Simulation summary

Pb2MgBr6 (P-3m1, no. 164), cell parameters taken from Ba2MgBr6
functional: PBE
average nearest-neighbor distance: 2.915 Å
average Pb-site bond length (8 nearest neighbors): 3.341 Å

Ga2AlInSe6 (Cm, no. 8)
functional: SevenNet-l3i5 (machine-learned potential)
remark: without LO-TO splitting
highest Γ-point phonon frequency: 396 cm^-1

TaWC2 (P4/mmm, no. 123), under biaxial strain of +2.4% in the (001) plane
functional: SevenNet-l3i5 (machine-learned potential)
volume per atom: 11.3 Å³/atom

ordered Hf0.5Ti0.5Si (P21/m, no. 11), uniaxial strain ∥ [100]: -2.4%, transverse dimensions constant
functional: PET-OMAD-S (machine-learned potential)
E(ε) − E(0): 9.023 meV/atom
σ (uniaxial, tension positive): -7.955 GPa

Y2IrNi (Fm-3m, no. 225)
functional: PBEsol
computed bandgap: 0.00 eV

TiTaAl2 (P3m1, no. 156), under biaxial strain of +2.4% in the (0001) plane
functional: SevenNet-l3i5 (machine-learned potential)
E(ε) − E(0): 6.446 meV/atom
mean biaxial stress (tension positive): 2.558 GPa

CdMnSe2 (C2/m, no. 12), under biaxial strain of +1% in the (010) plane
functional: PBEsol
net magnetization: 0.00 μB per atom

CuZn5O6 (P3m1, no. 156)
functional: MACE-MPA-0 (machine-learned potential)
elastic constant C44: 28.09 GPa

cubic perovskite SrZrO3
functional: PBEsol
density: 5.370 g/cc
average nearest-neighbor distance: 2.233 Å
lattice constant a: 4.124 Å
average Zr-site bond length (6 nearest neighbors): 2.062 Å
measured: density 5.48 g/cm³ (cubic, theoretical density), a = 4.154 Å (cubic perovskite)

ScGe2SbTe5 (P3m1, no. 156)
functional: rev-vdW-DF2
me*: 0.26 mₑ

Cu3In2GaSe6 (P-4m2, no. 115), under biaxial strain of -0.5% in the (001) plane
functional: SevenNet-0 (machine-learned potential)
volume per atom: 24.4 Å³/atom

SnBeS2 (P-6m2)
functional: HSEsol
computed minimum direct band gap: 1.927 eV

Ru3Ga (Fm-3m, no. 225)
functional: r²SCAN
DOS near EF (about ±0.2 eV): 0.910 states/eV per atom
average Fermi velocity: 2.583 10⁵ m/s
degree of spin polarisation around EF: 29.31 %
maximum local spin moment: 1.602 μ_B

MgCd2Se2Te (P3m1, no. 156)
functional: PBE
formation energy from the elements: -0.72 eV/atom

Se (P3121, no. 152), pressure: 1.5 GPa
functional: PBE+D3(BJ)
lattice constant a: 3.948 Å
lattice parameter c: 5.150 Å
density: 5.660 g/cc
average nearest-neighbor distance: 2.456 Å
shortest interatomic distance involving Se: 2.456 Å
measured: Se (hexagonal, P3121) at ambient pressure: a = 4.36 Å (298 K), density 4.819 g/cm³ (293 K)

Sn2SbVO6 (Pmm2, no. 25)
functional: revPBE
DOS near EF (about ±0.2 eV): 0.228 states/eV per atom
degree of spin polarisation around EF: 55.71 %
maximum local spin moment: 0.774 μ_B